Q: What does non-SCC DFTB (tight binding) give for stishovite (silicon dioxide) (-3.6% axial strain along [110] at fixed cross-section)?
A: The strain-induced change in total energy is 24.13 meV/atom and the uniaxial stress (tension positive) is -30.39 GPa.

Q: What does MACE-MPA-0 (machine-learned potential) give for cristobalite-type boron orthophosphate in I-4 (+1% isotropic strain within the (110) plane)?
A: The strain-induced change in total energy is 1.123 meV/atom and the average in-plane stress (σ_xx + σ_yy)/2 (tensile > 0) is 1.611 GPa.

Task: estimate the r²SCAN result for Ta2NbN3 in R32 (+3.6% isotropic strain within the (0001) plane).
Answer: strain-induced change in total energy 64.98 meV/atom and average in-plane stress (σ_xx + σ_yy)/2 (tensile > 0) 25.26 GPa

Q: What does PET-OMat-S (machine-learned potential) give for zinc-blende boron nitride (+3% isotropic strain within the (110) plane)?
A: The strain-induced change in total energy is 30.50 meV/atom and the average in-plane stress (σ_xx + σ_yy)/2 (tensile > 0) is 26.01 GPa.

Task: estimate the GGA-PBEsol result for ordered In0.5Al0.5P in P-4m2 (uniaxial strain ∥ [100]: -2.4%).
Answer: strain-induced change in total energy 4.438 meV/atom and uniaxial stress (tension positive) -2.596 GPa

Q: What does GGA-PBEsol give for MgGeN2 (magnesium germanium nitride) in R3m ((0001)-plane biaxial strain: +2.4%, cell clamped out of plane)?
A: The strain-induced change in total energy is 13.78 meV/atom and the average in-plane stress (σ_xx + σ_yy)/2 (tensile > 0) is 7.533 GPa.

Task: estimate the rigid-ion Morse (force field) result for MgZnO2 in P-4m2 (+0.8% biaxial strain in the (100) plane).
Answer: strain-induced change in total energy 0.975 meV/atom and average in-plane stress (σ_xx + σ_yy)/2 (tensile > 0) 1.655 GPa

Q: What does GGA-PBE give for antifluorite lithia (strained +1.5% in shear between [001] and [110])?
A: The strain-induced change in total energy is 0.323 meV/atom and the shearing stress is 0.845 GPa.

Q: What does GGA-PBEsol give for cubic perovskite caesium cadmium fluoride (+2% isotropic strain within the (001) plane)?
A: The strain-induced change in total energy is 4.975 meV/atom and the average in-plane stress (σ_xx + σ_yy)/2 (tensile > 0) is 2.190 GPa.

Task: estimate the GGA-PBEsol result for rock-salt barium monotelluride (+1.5% axial strain along [001] at fixed cross-section).
Answer: strain-induced change in total energy 2.062 meV/atom and uniaxial stress (tension positive) 1.063 GPa

Q: What does PET-OMat-S (machine-learned potential) give for TiSi2C3 in I-4m2 (+1% isotropic strain within the (001) plane)?
A: The strain-induced change in total energy is 2.229 meV/atom and the average in-plane stress (σ_xx + σ_yy)/2 (tensile > 0) is 3.080 GPa.

Q: What does r²SCAN give for ordered Si0.5Ge0.5 in P-6m2 (-2.4% isotropic strain within the (10-10) plane)?
A: The strain-induced change in total energy is 16.88 meV/atom and the average in-plane stress (σ_xx + σ_yy)/2 (tensile > 0) is -5.340 GPa.